{"formula": "an adatom of K on free-standing monolayer PdSe2 (pentagonal)", "xc": "rev-vdW-DF2", "remark": "not checked against measurements", "binding energy of the free neutral atom to the sheet (positive if bound) [eV]": 1.90}
{"formula": "Hf adatom on freestanding monolayer 1T-HfS2", "xc": "r2SCAN+rVV10", "remark": "depends on the cell's size; not checked against measurements", "binding energy of the free neutral atom to the sheet (positive if bound) [eV]": 5.03}
{"formula": "Pt adatom on freestanding monolayer 1T-ZrSe2", "xc": "r2SCAN+rVV10", "remark": "not checked against measurements", "binding energy of the free neutral atom to the sheet (positive if bound) [eV]": 5.04}